GaCl3 (P-1): calculated and measured properties

Density. Calculations give 2.526 g/cm³ with r2SCAN+D3(BJ). Measurements give 2.47 g/cm³ (triclinic).